Task: estimate the DFT (PBEsol) result for ordered Y$_2$In$_{0.5}$Ga$_{0.5}$N in P$\bar{6}$m2, hexagonal.
Answer: N(E) within ~0.2 eV of E$_F$ 0.597 states/eV per atom, G$_{Hill}$ 54.06 GPa, Young's modulus (Voigt–Reuss–Hill average) 135.8 GPa, elastic modulus C$_{11}$ 166.0 GPa, elastic modulus C$_{12}$ 56.76 GPa and elastic modulus C$_{13}$ 55.50 GPa

Task: estimate the optB88-vdW result for FeIrNiGa in F-43m.
Answer: N(E) within ~0.2 eV of E$_F$ 1.024 states/eV per atom, ⟨v$_F$⟩ 2.163 10⁵ m/s, spin polarization near the Fermi level -63.66 % and maximum atom-resolved spin moment 2.827 μB

Task: estimate the DFT (LDA) result for Cr$_3$Cu in Cmmm, orthorhombic.
Answer: N(E) within ~0.2 eV of E$_F$ 0.838 states/eV per atom and ⟨v$_F$⟩ 3.691 10⁵ m/s

Task: estimate the DFT (r2SCAN) result for Y$_2$CuZn$_4$Ga$_3$ in P$\bar{4}$m2, tetragonal.
Answer: N(E) within ~0.2 eV of E$_F$ 0.308 states/eV per atom

Q: What does DFT (r2SCAN) give for Mg4Au3Ga in R-3m?
A: The N(E) within ~0.2 eV of E$_F$ is 0.269 states/eV per atom.

Task: estimate the DFT (r2SCAN) result for Ti$_3$Co$_5$Al$_2$ in P4/mmm, tetragonal.
Answer: N(E) within ~0.2 eV of E$_F$ 0.354 states/eV per atom, spin polarization near the Fermi level 80.37 % and maximum atom-resolved spin moment 1.308 μB

Q: What does r2SCAN+rVV10 give for RhNi$_3$Cu$_4$ in I4/mmm, tetragonal?
A: The N(E) within ~0.2 eV of E$_F$ is 1.177 states/eV per atom, the spin polarization near the Fermi level is -70.91 % and the maximum atom-resolved spin moment is 0.728 μB.

Task: estimate the DFT (r2SCAN) result for NiZr$_4$N$_5$ in I4/m, tetragonal.
Answer: N(E) within ~0.2 eV of E$_F$ 0.297 states/eV per atom, spin polarization near the Fermi level -23.89 % and maximum atom-resolved spin moment 1.342 μB

Task: estimate the PBEsol+SOC result for TiNi$_7$ in P$\bar{6}$m2, hexagonal.
Answer: N(E) within ~0.2 eV of E$_F$ 1.539 states/eV per atom, maximum atom-resolved spin moment 0.291 μB and magnitude of the largest atomic orbital magnetic moment 0.030 μB

Q: What does DFT (PBEsol) give for Nb$_4$ZnC$_2$As in P$\bar{6}$m2, hexagonal (+1.5% biaxial strain parallel to (0001), zero out-of-plane strain)?
A: The N(E) within ~0.2 eV of E$_F$ is 0.353 states/eV per atom, the E(ε) − E(0) is 7.672 meV per atom and the mean in-plane normal stress in the tension-positive convention is 6.212 GPa.

Task: estimate the hybrid DFT (HSE06) result for Ba$_2$NiAl in R3m, rhombohedral.
Answer: N(E) within ~0.2 eV of E$_F$ 0.941 states/eV per atom and ⟨v$_F$⟩ 3.202 10⁵ m/s

Q: What does hybrid DFT (HSE06) give for Au4CuAg4 in I-42m?
A: The N(E) within ~0.2 eV of E$_F$ is 0.224 states/eV per atom.